- tetragonal Ni3Cd2Ga (P4/mmm, #123): DFT-PBE N(E) within ~0.2 eV of EF 0.527 states/eV per atom, polycrystalline shear modulus in the Voigt-Reuss-Hill approximation 42.23 GPa, Hill-averaged Young's modulus 113.5 GPa, single-crystal elastic constant C11 148.5 GPa, single-crystal elastic constant C12 107.7 GPa, single-crystal elastic constant C13 108.4 GPa
- Ge2SSe (P4/mmm): PET-OMat-S (machine-learned potential) lowest q = 0 optical phonon frequency ν_opt (minus sign if imaginary) -140.8 cm-1
- rhombohedral ScBiTi2O6 (R3, #146): DFT-PBEsol N(E) within ~0.2 eV of EF 0.468 states/eV per atom, spin polarisation in the vicinity of the Fermi level 71.92 %, maximum site-projected spin moment 0.746 μB
- tetragonal TaVS5 (I4mm, #107): MACE-MPA-0 (machine-learned potential) volume per atom 32.5 Å³/atom
- rhombohedral PbZnSSe (R3m, #160): mBJ electron band mass 0.25 m_e
- orthorhombic Sn4Ge3Pb3 (Imm2, #44): DFT-PBE formation enthalpy 0.16 eV per atom
- hexagonal ordered ScGa0.5Al0.5O3 (P-6m2, #187), -1.2% uniaxial strain along [11-20]: DFT-PBEsol energy relative to the unstrained structure 1.175 meV/atom, uniaxial tensile stress (negative in compression) -2.768 GPa
- hexagonal MgBi (P-6m2, #187): DFT-PBEsol lattice parameter a 3.647 Å, length of lattice vector c 4.640 Å, mass density 7.248 g cm⁻³, average nearest-neighbor distance ⟨dNN⟩ 3.133 Å, smallest first-neighbour distance of bismuth 3.133 Å, first-shell Bi bond distance (max.) 3.133 Å
- La2O3 (P6/mmm), started as P-62m: PW91 (remark: doubtful: it includes the strain energy of another functional's geometry) ΔE relative to P-3m1 226.9 meV/atom
- tetragonal Hf2TiSiO8 (I-4m2, #119), +2% biaxial strain in the (001) plane, other dimensions held: DFT (LDA) hole effective mass (harmonic mean over directions) 3.402 m_e, energy relative to the unstrained structure 12.91 meV/atom, half-trace of the in-plane stress tensor (compression negative) 9.178 GPa
- Cs4Pb3GeBr12 (Im-3m): MACE-MPA-0 (machine-learned potential) (remark: without LO-TO splitting) maximum zone-center phonon frequency (no LO-TO splitting) 182 cm-1
- monoclinic Fe3NiBi8O16 (C2, #5): DFT-r2SCAN magnetic moment 0.07 μ_B/atom
- 1T-tin(IV) selenide (P-3m1, #164): PBE+D3(BJ) bulk modulus B0 34 GPa
- orthorhombic TaSi4CGe4 (Imm2, #44): DFT-r2SCAN mass density 5.119 g cm⁻³, average nearest-neighbor distance ⟨dNN⟩ 2.262 Å, lattice parameter a 3.687 Å, b lattice parameter 3.841 Å, length of lattice vector c 27.29 Å, mean bond length between the Ta site and its 2 nearest neighbours 2.080 Å
- trigonal PbGe2SnTe5 (P3m1, #156), P3m1 order with 10% unlike pairs: vdW-DF-cx N(E) within ~0.4 eV of EF 0.538 states/eV per atom
- trigonal Sc2InN3 (P-3m1, #164), +1% biaxial strain in the (0001) plane: DFT (LDA) static dielectric constant 46.7